First-principles data

[TASK] N vacancy near the interface, SiO2 on Si3N4, d = 5.0 Å from interface 2 into a-Si3N4, local coordination 3 × Si (remark: one site in one model; a metastable level in HSE06; the same calculation in HSE06 missed its lab check): Et − Ev (+1/0), a-Si3N4 = 1.54 eV